{"formula": "KTlHgSnTe4", "sg": "I222, #23", "xc": "HSE06", "directional harmonic mean hole mass ⟨1/m_h*⟩⁻¹ [m_e]": 0.773, "energy of mixing ΔE_mix (reference states: Tl2HgSnTe4 and K2HgSnTe4, both in space group I-42m) [meV atom⁻¹]": -3.234}
{"formula": "AlGaS2Se", "sg": "Cc, #9", "xc": "r²SCAN", "remark": "doubtful", "directional harmonic mean hole mass ⟨1/m_h*⟩⁻¹ [m_e]": 1.985}
{"formula": "Ag2InGaGeO6", "sg": "C2, #5", "xc": "TASK", "directional harmonic mean hole mass ⟨1/m_h*⟩⁻¹ [m_e]": 1.858}
{"formula": "Y2ScIn3Se6", "sg": "C2/m", "xc": "PBEsol", "remark": "doubtful: the gap is so narrow that the bands may be inverted", "directional harmonic mean hole mass ⟨1/m_h*⟩⁻¹ [m_e]": 0.183}
{"formula": "ordered K0.75Rb0.25LiTe", "sg": "I4mm, #107", "xc": "PBEsol", "remark": "doubtful", "directional harmonic mean hole mass ⟨1/m_h*⟩⁻¹ [m_e]": 0.799}
{"formula": "ordered CdSe0.25S0.25Te0.5", "sg": "I-4, #82", "xc": "r²SCAN", "directional harmonic mean hole mass ⟨1/m_h*⟩⁻¹ [m_e]": 0.257, "shear modulus (VRH average) [GPa]": 15.16, "Young's modulus (Voigt–Reuss–Hill average) [GPa]": 41.13, "energy of mixing ΔE_mix (reference states: Cd2SeTe and Cd2STe, both in space group I-42d) [meV atom⁻¹]": 0.837, "ν (Hill average)": 0.357, "v_L (polycrystal) [km s⁻¹]": 3.525}
{"formula": "ordered BeMg0.5Zn0.5Ge2N4", "sg": "Pm, #6", "xc": "vdW-DF2", "directional harmonic mean hole mass ⟨1/m_h*⟩⁻¹ [m_e]": 0.880}
{"formula": "In5GaSe3S3", "sg": "Cm, #8", "case": "two-dimensional (2D) nanosheet, 2-layer", "xc": "r2SCAN+D3(BJ)-ATM", "remark": "doubtful", "directional harmonic mean hole mass ⟨1/m_h*⟩⁻¹ [m_e]": 3.298}